DFT results

formula & case & functional & remark & result \\
\hline
the Σ19 (116)[1-10] symmetric tilt grain boundary in bcc Mo & - & PBEsol + Landauer transport & the same calculation in r2SCAN missed its lab check & specific resistance 0.824 fΩ m²; mean electron reflection probability 51.2 %; Landauer conductance per area 0.6217 ×10¹⁵ S/m² \\
Si substituting for Co at the coincidence interface of Si-terminated CoSi2(111) with Ru(0001) & antisite coverage of one per 0.86 nm², surface unit cells matched 7:13, relative rotation 5.2°, 2% and 2% strain on Ru & r²SCAN & not checked against measurements; an idealized interface, with no sites tried inside the Ru; the conductor would break within itself first & free-surface segregation energy from a substitutional site in bulk CoSi2 (negative if bound) (antisite atom on the CoSi2 fracture surface) -1.46 eV \\
Hf(NH$_2$)Cl$_4$(ads) → HfCl$_4$(ads) + NH$_2$(ads) on mixed-terminated (Hf/N) HfN(100) & - & harmonic transition-state theory on optB88-vdW//rev-vdW-DF2 & the same calculation in rev-vdW-DF2 missed its lab check on barriers; the program warned about an electronic state & log10 of the forward rate constant in s⁻¹ (200 °C) 1.4; log10 of the forward rate constant in s⁻¹ (300 °C) 3.4; log10 of the forward rate constant in s⁻¹ (400 °C) 4.8; log10 of the backward rate constant in s⁻¹ (300 °C, per site at unit coverages) 5.5 \\
wurtzite AlN with Mg on 25% of the cation sites and Hf on 25% of the cation sites & stress-free, one quasi-random Al24Mg12Hf12N48 cell, uniform polarization reversal through the layered hexagonal structure & DFT-LDA & the same calculation in r2SCAN+rVV10 missed its lab check; real films switch at far lower fields & intrinsic coercive field from the path's steepest slope (forward) 3.6 MV/cm; intrinsic coercive field from the path's steepest slope (backward) 4.5 MV/cm \\